Simulation summary

crystal & case & method & remark & energy of the transition state relative to the neutral site alone and H2 in the gas [eV] \\
\hline
a regular In-O bond near the interface of amorphous SiO2 on amorphous InGaZnO4 (model 2) & 0.4 Å into the amorphous SiO2 from interface 1, total charge 0, reaction: among the atoms of In-O + H2, a step that breaks H-H and forms In-H and O-H & r2SCAN+rVV10 & one path at one site in one model; a more direct path may be much lower; not checked against measurements & 1.58 \\
O vacancy near the o-Hf₀.₅Zr₀.₅O₂(100)/a-SiO₂ interface & 0.7 Å into the orthorhombic Hf0.5Zr0.5O2 from interface 1, total charge 0, reaction: the O vacancy + H2 → 2 H on its cations & RPBE & one path at one site in one model; the H2 is bound to the site; a doubtful saddle; no saddle lies above both ends; more than one step, with one saddle converged; not checked against measurements & 0.99 \\